{"formula": "ScVO4", "sg": "P2/c", "xc": "r2SCAN, of the electrons alone, at long wavelengths", "birefringence magnitude": 0.192, "refractive index": 2.462}